Computed values

Calculations on CsLiCdBr4 (P2_1/m, No. 11) with hybrid DFT (HSE06) yield a calculated band gap of 4.2 eV.